Computed values

According to PBEsol, cubic Ag2 Cd1 Sn1 in No. 225 has a frequency of the lowest Γ-point optical mode (negative values denote imaginary frequencies) of 73.27 cm-1.
At the HSE06 level, half-Heusler TiPtSn in No. 216 (+3% biaxial strain in the (001) plane, other dimensions held) shows a computed E_g (direct) of 2.006 eV.
At the r2SCAN level, Nb3As in Pm-3n (+2.25% shear strain between [001] and [110]) (remark: doubtful) shows a mean density of states in a window of roughly ±0.2 eV centred on E_F of 0.411 states/eV per atom.
At the PBEsol level, monoclinic Ge1 Ni3 Pt1 Si3 in No. 6 (at 3 GPa) shows a computed bandgap energy of 0.0 eV.
According to PET-OMat-S (machine-learned potential), hexagonal Co1 Ru3 in No. 187 (+2% biaxial strain in the (0001) plane, other dimensions held) has an energy relative to the unstrained structure of 18.39 meV/atom and a direction-averaged in-plane stress σ_ip (positive for tension) of 10.78 GPa.
At the PBE level, monoclinic In2 N4 Sc1 Y1 in No. 10 shows an electron effective mass m* of 0.19 m0.
At the PET-OMAD-S (machine-learned potential) level, monoclinic Hf1 N2 Zr1 in No. 12 (+3% uniaxial strain along [100]) shows an energy relative to the unstrained structure of 8.419 meV/atom and a σ_uniaxial (tensile > 0) of 7.534 GPa.
At the LDA level, hexagonal Ba1 Cu1 in No. 194 shows a mean density of states in a window of roughly ±0.2 eV centred on E_F of 0.652 states/eV per atom.